{"formula": "low-density amorphous InGaZnO4 (5.53 g/cm³)", "case": "O atom (bonded to 3 Ga; 3.31 Å from the defect) at an O vacancy holding two H (charge 0; as two H on metals; the missing O was bonded to 1 Ga and 2 Zn; nearest metals Zn at 1.7 Å, Ga at 2.2 Å, Zn at 2.6 Å, Zn at 3.3 Å and Ga at 3.7 Å)", "xc": "r2SCAN", "remark": "such values missed their lab check; a learned potential made the glass; includes a lasting rearrangement of the glass", "oxygen-17 quadrupolar coupling C_Q [MHz]": 4.80, "ηQ": 0.68}